crystal & symmetry & case & theory & remark & result & expt. \\
\hline
Sr2CaTi3O9 & No. 123 & pressure: 4.5 GPa & DFT-PBEsol & doubtful & direction-averaged hole mass m_h (harmonic mean) 1.109 mₑ & - \\
YInAl2N4 & No. 8 & - & vdW-DF2 & - & direction-averaged hole mass m_h (harmonic mean) 0.709 mₑ & - \\
GeTi3O8 & No. 71 & - & r2SCAN+rVV10 & - & direction-averaged hole mass m_h (harmonic mean) 1.934 mₑ & - \\
HfGeO4 & No. 115 & - & DFT (LDA) & doubtful & direction-averaged hole mass m_h (harmonic mean) 1.646 mₑ & - \\
HfPbSi2N4O2 & No. 1 & - & LDA+U & doubtful & direction-averaged hole mass m_h (harmonic mean) 1.297 mₑ & - \\
rhombohedral KO3I & R3m & - & DFT-PBEsol & - & direction-averaged hole mass m_h (harmonic mean) 0.659 mₑ & - \\
Li2HgGeO4 & C2221 & - & MS2 & doubtful & direction-averaged hole mass m_h (harmonic mean) 1.962 mₑ & - \\
Ta3VO10 & No. 38 & under +3% shear between [001] and [100] & DFT-PBEsol & doubtful & direction-averaged hole mass m_h (harmonic mean) 7.940 mₑ & - \\
Cs2LiLuCl6 & R-3m & - & DFT (LDA) & - & direction-averaged hole mass m_h (harmonic mean) 1.722 mₑ & - \\
GeSi4C5 & No. 119 & - & DFT-PBEsol & doubtful & direction-averaged hole mass m_h (harmonic mean) 0.466 mₑ & - \\
YInGaN3 & No. 12 & pressure: 12 GPa & DFT-PBEsol & - & direction-averaged hole mass m_h (harmonic mean) 0.611 mₑ & - \\
Ba3O2Te & No. 139 & - & PW91 & doubtful & direction-averaged hole mass m_h (harmonic mean) 0.356 mₑ & - \\
MgCu2O4 & I41/a & at 6 GPa & DFT-PBE & - & direction-averaged hole mass m_h (harmonic mean) 2.850 mₑ & - \\
PbTi2SnO6 & No. 123 & - & DFT-PBE & - & direction-averaged hole mass m_h (harmonic mean) 0.414 mₑ & - \\
In3AlO6 & R3 & +1.8% shear strain between [1-100] and [0001] & DFT-PBEsol & doubtful & direction-averaged hole mass m_h (harmonic mean) 1.657 mₑ & - \\
ZnHfO3 & No. 161 & ε_biax = +2% in the (11-20) plane, all other strains zero & DFT-PBEsol & doubtful: a control may not isolate what it is meant to, or may not be quite as described & direction-averaged hole mass m_h (harmonic mean) 1.427 mₑ & - \\
ScBi2AlO6 & P-6m2 & - & DFT-r2SCAN & - & direction-averaged hole mass m_h (harmonic mean) 1.438 mₑ; isotropic shear modulus μ (Hill approximation) 48.60 GPa; VRH-averaged elastic modulus E 132.4 GPa; C11 195.9 GPa; C12 142.7 GPa & - \\
BaSrHf2O6 & No. 123 & - & LAK & doubtful & direction-averaged hole mass m_h (harmonic mean) 1.292 mₑ & - \\
InGaAlP3 & No. 156 & biaxial ε_∥ = +2.25%, (11-20) plane & PBE+D3(BJ) & - & direction-averaged hole mass m_h (harmonic mean) 0.258 mₑ & - \\
SnO & Pmn21 & -3% biaxial strain in the (010) plane & LDA (VWN) & doubtful & direction-averaged hole mass m_h (harmonic mean) 0.813 mₑ & - \\
open-framework Si (Si24) & - & uniaxially strained by -1.2% along [010] & DFT-PBE & - & direction-averaged hole mass m_h (harmonic mean) 0.299 mₑ; elastic strain energy 1.754 meV atom⁻¹; applied uniaxial stress (σ > 0 for tension) -2.100 GPa & unstrained Si (diamond, Fd-3m): hole mass = 0.52 m_e (300 K) \\
MgZn3O4 & No. 6 & under +4.5% shear between [100] and [001] & DFT-PBE & - & direction-averaged hole mass m_h (harmonic mean) 0.657 mₑ; elastic strain energy 3.010 meV atom⁻¹; shear stress 1.737 GPa & - \\
In3Li5O4 & No. 6 & - & DFT-PBEsol & - & direction-averaged hole mass m_h (harmonic mean) 0.677 mₑ & - \\
ZnIn2Se4 & No. 40 & - & PBE+D3(BJ) & - & direction-averaged hole mass m_h (harmonic mean) 0.263 mₑ; E − E(I-4 ordering) 13.53 meV atom⁻¹ & - \\
BaPbO2 & P4/mmm & - & DFT-r2SCAN & - & direction-averaged hole mass m_h (harmonic mean) 0.212 mₑ; isotropic shear modulus μ (Hill approximation) 42.28 GPa; VRH-averaged elastic modulus E 109.2 GPa; C11 137.7 GPa; C12 70.75 GPa & - \\
SiGe5N8 & No. 9 & biaxial ε_∥ = -2.4%, (001) plane & DFT-PBEsol & doubtful & direction-averaged hole mass m_h (harmonic mean) 1.777 mₑ & - \\
Ge2HfN4 & Pm & - & DFT-PBEsol & doubtful & direction-averaged hole mass m_h (harmonic mean) 1.924 mₑ & - \\
Sn7MgO8 & R3m & - & rev-vdW-DF2 & - & direction-averaged hole mass m_h (harmonic mean) 1.990 mₑ & - \\
PbSb2O6 & R3 & - & r2SCAN+rVV10 & doubtful & direction-averaged hole mass m_h (harmonic mean) 4.740 mₑ & - \\
W4S7Se & No. 156 & biaxial ε_∥ = +0.5%, (0001) plane & GFN1-xTB (tight binding) & - & direction-averaged hole mass m_h (harmonic mean) 0.734 mₑ; elastic strain energy 0.623 meV atom⁻¹; half-trace of the in-plane stress tensor (compression negative) 1.153 GPa & - \\
TiWO5 & No. 5 & lattice fixed to that of HfWO5 & AM05 & - & direction-averaged hole mass m_h (harmonic mean) 2.501 mₑ & - \\
SrHfO3 & No. 127 & - & SCAN & - & direction-averaged hole mass m_h (harmonic mean) 1.219 mₑ & - \\